Calculated properties

With r2SCAN meta-GGA, we obtain for BeAl2C2 (space group I-42d) a volumetric mass density of 2.89 g/cm^3, an energy relative to competing phases of -4 meV atom⁻¹ and a cohesive energy of the solid of 5.49 eV/atom.
Calculations on InGaS2 (space group P63mc) with rev-vdW-DF2 yield a V/N of 24.3 A^3/atom.
Calculations on TaNCl (space group Pmmn) with r2SCAN+rVV10 yield a volumetric mass density of 7.37 g/cm^3, an energy relative to competing phases of 70 meV atom⁻¹, a cohesive energy of the solid of 6.24 eV/atom and a density of states at the Fermi energy of 0.31 per eV per atom.
Calculations on ScU3Sb2Te3 (space group P63/mcm) with r2SCAN+rVV10 yield a net spin moment of 1.07 Bohr magnetons per atom.